Computed values

We ran HISS on interstitial Ti in beta-Si3N4 [P63/m] (net spin 1 μB at charge -1 and 0 μB at charge -2) (remark: one charge is never the lowest (negative U); a lower electronic state was found; such values missed their lab check) and found that its relaxation energy (charge -1, from the geometry of charge -2) is 1.21 eV, its Huang Rhys factor (charge -1, from the geometry of charge -2) is 30, its effective phonon energy (charge -1, along the -1/-2 configuration coordinate) is 36 meV, its relaxation energy (charge -2, from the geometry of charge -1) is 1.23 eV, its Huang Rhys factor (charge -2, from the geometry of charge -1) is 24 and its effective phonon energy (charge -2, along the -1/-2 configuration coordinate) is 46 meV.

When a defect pair of a N monovacancy and a H interstitial defect in wurtzite gallium nitride [P63mc, no. 186] (total spin moment of 1 μB in the +1 charge state and 0 μB in the 0 charge state) is calculated with r²SCAN (remark: one charge is never the lowest (negative U); such values missed their lab check), the relaxation energy (charge +1, from the geometry of charge 0) is 0.96 eV, the Huang Rhys factor (charge +1, from the geometry of charge 0) is 34, the effective phonon energy (charge +1, along the +1/0 configuration coordinate) is 25 meV, the relaxation energy (charge 0, from the geometry of charge +1) is 1.00 eV, the Huang Rhys factor (charge 0, from the geometry of charge +1) is 30 and the effective phonon energy (charge 0, along the +1/0 configuration coordinate) is 30 meV.

We ran HISS on an Al-for-La substitution in A-type lanthanum oxide (total spin moment of 0 μB in the 0 charge state and 1 μB in the -1 charge state) (remark: depends on the cell's size; such values missed their lab check) and found that its relaxation energy (charge 0, from the geometry of charge -1) is 1.12 eV, its Huang Rhys factor (charge 0, from the geometry of charge -1) is 34, its effective phonon energy (charge 0, along the 0/-1 configuration coordinate) is 28 meV and its effective phonon energy (charge -1, along the 0/-1 configuration coordinate) is 27 meV.

We ran DD-r²SCAN on a Ca-for-Zr substitution in monoclinic zirconia (total spin moment of 1 μB in the -1 charge state and 0 μB in the -2 charge state) (remark: one charge is never the lowest (negative U); from an extrapolated curve; such values missed their lab check) and found that its relaxation energy (charge -1, from the geometry of charge -2) is 1.22 eV and its Huang Rhys factor (charge -1, from the geometry of charge -2) is 29.

We ran HSE06 on a Cu-for-Hf substitution in monoclinic hafnium oxide (net spin moment: 1 μB for charge 0, 2 μB for charge -1, metastable defect configuration for charge -1) (remark: the same atoms are lower as another defect; such values missed their lab check) and found that its relaxation energy (charge 0, from the geometry of charge -1) is 1.09 eV, its Huang Rhys factor (charge 0, from the geometry of charge -1) is 24, its effective phonon energy (charge 0, along the 0/-1 configuration coordinate) is 39 meV, its relaxation energy (charge -1, from the geometry of charge 0) is 1.16 eV, its Huang Rhys factor (charge -1, from the geometry of charge 0) is 27 and its effective phonon energy (charge -1, along the 0/-1 configuration coordinate) is 37 meV.

We ran HSE06 on a Hf-for-Al substitution in sapphire (alumina) (total spin moment of 0 μB in the +1 charge state and 1 μB in the 0 charge state) (remark: such values missed their lab check) and found that its relaxation energy (charge +1, from the geometry of charge 0) is 1.11 eV, its Huang Rhys factor (charge +1, from the geometry of charge 0) is 14, its effective phonon energy (charge +1, along the +1/0 configuration coordinate) is 67 meV, its relaxation energy (charge 0, from the geometry of charge +1) is 1.10 eV, its Huang Rhys factor (charge 0, from the geometry of charge +1) is 14 and its effective phonon energy (charge 0, along the +1/0 configuration coordinate) is 66 meV.

We ran DD-r²SCAN on Fe on Ga's site in beta-Ga2O3 [C2/m] (on the Ga site with 6 O neighbours at a mean 2.00 Å, net spin 4 μB at charge +1 and 5 μB at charge 0) (remark: the spin is unsure; such values missed their lab check) and found that its relaxation energy (charge +1, from the geometry of charge 0) is 0.90 eV, its Huang Rhys factor (charge +1, from the geometry of charge 0) is 20, its effective phonon energy (charge +1, along the +1/0 configuration coordinate) is 37 meV, its relaxation energy (charge 0, from the geometry of charge +1) is 1.16 eV, its Huang Rhys factor (charge 0, from the geometry of charge +1) is 25 and its effective phonon energy (charge 0, along the +1/0 configuration coordinate) is 40 meV.

We ran r²SCAN on a Cr-for-Si substitution in alpha-quartz silica (net spin moment: 3 μB for charge -1, 4 μB for charge -2, metastable defect configuration for charge -2) (remark: one charge would lose its carrier to a band; from an extrapolated curve; such values missed their lab check) and found that its relaxation energy (charge -2, from the geometry of charge -1) is 1.36 eV and its Huang Rhys factor (charge -2, from the geometry of charge -1) is 40.

When Y on a lattice site in alpha-germanium (total spin moment of 0 μB in the +1 charge state and 1 μB in the 0 charge state) is calculated with HISS (remark: it has rearranged away from the named sites; one charge is never the lowest (negative U); such values missed their lab check), the relaxation energy (charge +1, from the geometry of charge 0) is 0.05 eV, the Huang Rhys factor (charge +1, from the geometry of charge 0) is 4.2, the effective phonon energy (charge +1, along the +1/0 configuration coordinate) is 13 meV, the relaxation energy (charge 0, from the geometry of charge +1) is 0.07 eV, the Huang Rhys factor (charge 0, from the geometry of charge +1) is 4.6 and the effective phonon energy (charge 0, along the +1/0 configuration coordinate) is 14 meV.

When a carbon divacancy in 4H-silicon carbide [P63mc, no. 186] (C_k–C_k site pair, M(q = 0) = 0 μ_B, M(q = -1) = 1 μ_B) is calculated with HSE06 (remark: such values missed their lab check), the relaxation energy (charge 0, from the geometry of charge -1) is 0.48 eV, the Huang Rhys factor (charge 0, from the geometry of charge -1) is 12, the effective phonon energy (charge 0, along the 0/-1 configuration coordinate) is 36 meV, the relaxation energy (charge -1, from the geometry of charge 0) is 0.42 eV, the Huang Rhys factor (charge -1, from the geometry of charge 0) is 10 and the effective phonon energy (charge -1, along the 0/-1 configuration coordinate) is 35 meV.

We ran DD-RSH-CAM on a Ni interstitial defect in wurtzite cadmium selenide (remark: a lower state may be missing; unreliable, as a larger cell changes the relaxation energy greatly; this method missed its lab check on levels) and found that its relaxation energy (hole capture at charge +1) is 0.83 eV.

When a N-for-O substitution in IGZO [P2/m, no. 10] (with an ordered cation distribution, O site with local environment 3 In + 1 Zn, mean neighbour distance 2.12 Å, net spin moment 1 μB when the charge is +4 and 2 μB when it is +3, in a metastable geometry when it is +3) is calculated with HISS (remark: it has rearranged away from the named sites; one charge is never the lowest (negative U); an unsure charge correction; such values missed their lab check), the relaxation energy (charge +4, from the geometry of charge +3) is 1.21 eV, the Huang Rhys factor (charge +4, from the geometry of charge +3) is 49, the effective phonon energy (charge +4, along the +4/+3 configuration coordinate) is 21 meV, the effective phonon energy (charge +3, along the +4/+3 configuration coordinate) is 20 meV and the emission width at 0 K (hole capture at charge +3) is 0.47 eV.